Computed values

Calculations on the gas-phase ion-pair formation e⁻ + SiH3(SiMe3) → SiH2(SiMe3)⁺ + H⁻ + e⁻ with PBE0-D3(BJ)//ωB97X-D3(BJ) (remark: not checked against measurements) yield a thermochemical threshold at 0 K of 10.11 eV. With B2GP-PLYP-D3(BJ)//ωB97X-D3(BJ), we obtain for the gas-phase dissociative electron attachment e⁻ + GeS → Ge + S⁻ (remark: not checked against measurements; an atom's spin-orbit lowering may be too small) a thermochemical threshold at 0 K of 3.60 eV. With B2GP-PLYP-D3(BJ)//ωB97X-D3(BJ), we obtain for the ionizing electron–V(CF3)Cl3 collision producing VCl3 + CF3⁺ + 2e in the gas phase (remark: not checked against measurements) a thermochemical threshold at 0 K of 10.82 eV. Calculations on the gas-phase dissociative electron attachment e⁻ + MeCpH → C5H5 (SMILES [C]1=CC=CC1) + CH3⁻ (parent molecule: 1-methylcyclopentadiene) with r2SCAN-D4//ωB97X-D3(BJ) (remark: not checked against measurements) yield a thermochemical threshold at 0 K of 4.39 eV. Calculations on electron-impact cracking of MoF2Cl4 gas to MoFCl4⁺ + F + 2e⁻ with ωB97M-V//ωB97X-D3(BJ) (remark: not checked against measurements) yield a thermochemical threshold at 0 K of 12.18 eV. With B2GP-PLYP-D3(BJ)//ωB97X-D3(BJ), we obtain for the gas-phase dissociative ionization e⁻ + SiCl2(SMe2) → SiCl2⁺ + Me2S + 2 e⁻ (remark: not checked against measurements) a thermochemical threshold at 0 K of 10.29 eV. Calculations on the gas-phase dissociative electron attachment e⁻ + InH3(PMe3) → InH2(PMe3)⁻ + H with B2GP-PLYP-D3(BJ)//ωB97X-D3(BJ) (remark: not checked against measurements) yield a thermochemical threshold at 0 K of 2.17 eV. Calculations on the O⁻ + AlCl⁺ ion-pair channel of gas-phase AlOCl under electron impact with ωB97M-V//ωB97X-D3(BJ) (remark: not checked against measurements) yield a thermochemical threshold at 0 K of 11.99 eV. With r2SCAN-D4//ωB97X-D3(BJ), we obtain for the gas-phase dissociative ionization e⁻ + GaH2(NHMe) → GaH2 + NHMe⁺ (rearranged) + 2 e⁻ (remark: not checked against measurements) a thermochemical threshold at 0 K of 9.67 eV. Calculations on the gas-phase dissociative ionization e⁻ + n-C5H12 → CH3CH2CHCH2CH3⁺ + H + 2 e⁻ (parent molecule: pentane) with B2GP-PLYP-D3(BJ)//ωB97X-D3(BJ) (remark: this method's mean absolute error is over its lab check's limit) yield a thermochemical threshold at 0 K of 11.14 eV. Calculations on the gas-phase dissociative ionization e⁻ + IrOI → IrI + O⁺ + 2 e⁻ with ωB97M-V//ωB97X-D3(BJ) (remark: not checked against measurements; a ground state's spin is unsure; spin-contaminated) yield a thermochemical threshold at 0 K of 18.38 eV. With PBE0-D3(BJ)//ωB97X-D3(BJ), we obtain for the gas-phase dissociative ionization e⁻ + SiMe3(NEt2) → SiMe2(NEt2)⁺ + CH3 + 2 e⁻ (remark: not checked against measurements) a thermochemical threshold at 0 K of 9.06 eV. Calculations on non-resonant production of the Pt⁺/S⁻ ion pair by electron impact on gaseous PtS with CCSD(T)//ωB97X-D3(BJ) (remark: not checked against measurements; includes a large, rough spin-orbit shift) yield a thermochemical threshold at 0 K of 10.83 eV. With PBE0-D3(BJ)//ωB97X-D3(BJ), we obtain for the gas-phase dissociative ionization e⁻ + Mg(EtCp)2 → Mg(EtCp) + EtCp⁺ + 2 e⁻ (remark: not checked against measurements; a ground state's spin is unsure) a thermochemical threshold at 0 K of 11.10 eV. Calculations on dissociative electron attachment to gas-phase WO(OH)2 producing WO(OH)⁻ and OH with B2GP-PLYP-D3(BJ)//ωB97X-D3(BJ) (remark: not checked against measurements; a ground state's spin is unsure) yield a thermochemical threshold at 0 K of 3.98 eV. Calculations on the gas-phase dissociative electron attachment e⁻ + PMe → P + CH3⁻ with r2SCAN-D4//ωB97X-D3(BJ) (remark: not checked against measurements) yield a thermochemical threshold at 0 K of 2.81 eV. With r2SCAN-D4//ωB97X-D3(BJ), we obtain for the gas-phase dissociative ionization e⁻ + MoCl5(OMe2) → MoCl5⁺ + Me2O + 2 e⁻ (remark: not checked against measurements) a thermochemical threshold at 0 K of 9.52 eV. With r2SCAN-D4//ωB97X-D3(BJ), we obtain for the gas-phase dissociative ionization e⁻ + SnMe → Sn⁺ + CH3 + 2 e⁻ (remark: not checked against measurements) a thermochemical threshold at 0 K of 9.36 eV. Calculations on the gas-phase ion-pair formation e⁻ + YCl2(OEt) → YCl2⁻ + OEt⁺ (rearranged) + e⁻ with B2GP-PLYP-D3(BJ)//ωB97X-D3(BJ) (remark: not checked against measurements) yield a thermochemical threshold at 0 K of 9.81 eV. Calculations on gas-phase negative ion formation via e⁻ + CdH2 → CdH⁻ + H with ωB97M-V//ωB97X-D3(BJ) (remark: not checked against measurements) yield a thermochemical threshold at 0 K of 2.14 eV. With B2GP-PLYP-D3(BJ)//ωB97X-D3(BJ), we obtain for the gas-phase dissociative ionization e⁻ + Hf(CH2SiMe3)Cl3 → HfCl3 + CH2SiMe3⁺ (rearranged) + 2 e⁻ (remark: not checked against measurements) a thermochemical threshold at 0 K of 10.08 eV. With B2GP-PLYP-D3(BJ)//ωB97X-D3(BJ), we obtain for e + SeO2(OH) → OH + SeO2+ + 2e (dissociative ionization, gas phase) (remark: not checked against measurements) a thermochemical threshold at 0 K of 12.66 eV. With r2SCAN-D4//ωB97X-D3(BJ), we obtain for the gas-phase electron-impact dissociative ionization C2F3 + e⁻ → F⁺ + C2F2 + 2e⁻ (parent molecule: trifluorovinyl radical) (remark: not checked against measurements) a thermochemical threshold at 0 K of 21.09 eV. With PBE0-D3(BJ)//ωB97X-D3(BJ), we obtain for the gas-phase dissociative ionization e⁻ + Si(nBu)Cl3 → Si(nBu)Cl2 + Cl⁺ + 2 e⁻ (remark: not checked against measurements) a thermochemical threshold at 0 K of 17.66 eV.